Within ωB97X-D3(BJ), gaseous NF2Cl⁻ (doublet, in loosely held pieces, anion of: chlorodifluoroamine) is found to have a Hirshfeld charge on N of 0.02 e, a charge on each fluorine atom by Hirshfeld partitioning of -0.08 e, a Hirshfeld charge on Cl of -0.87 e, a Hirshfeld spin density on N of 0.74, a Hirshfeld spin population ρ_spin of each F of 0.10 and a Hirshfeld spin density on Cl of 0.07.

δ-Pd2Al3 [P-3m1] (averaged over orientations, single crystal with fully diffuse surfaces) was studied in r2SCAN+SOC + a Boltzmann size-effect model (remark: not checked against measurements; its bulk resistivity comes from a calculation that missed its lab check), where its line resistivity at 295 K (5 nm CD, aspect ratio 1) equals 37.3 uOhm cm, its line resistivity at 295 K (10 nm CD, aspect ratio 1) equals 22.0 uOhm cm, its line resistivity at 295 K (20 nm CD, aspect ratio 1) equals 14.2 uOhm cm and its line resistivity at 295 K (50 nm CD, aspect ratio 1) equals 9.41 uOhm cm.

Within HSE06 on r2SCAN geometries, a Ga atom (bonded to 4 O; 2.55 Å from the defect) at interstitial H (charge -1; as a hydroxyl; nearest metals Ga at 2.4 Å, In at 2.4 Å, Ga at 2.6 Å, Ga at 2.7 Å and Ga at 3.3 Å) in amorphous In-Ga-Zn oxide (In:Ga:Zn = 1:4:1) (remark: such values missed their lab check; a learned potential made the glass; metals trap two of the electrons, and in HSE06 such forms are almost never as stable as charge +1; includes a lasting rearrangement of the glass) is found to have a ⁷¹Ga C_Q of -21.5 MHz.

SiClI* → SiI* + Cl* on the Si-terminated tetragonal MoSi2(112) surface was studied in rev-vdW-DF2, where its d_TS(Cl-Si), breaking bond equals 2.31 angstrom, its rigid-slab imaginary frequency at the first-order saddle point, given as a positive number equals 66 cm^-1, its net charge on the adsorbate at the saddle point (Bader partitioning) equals -0.37 e and its zero-point energy correction to the forward activation energy equals -0.02 eV.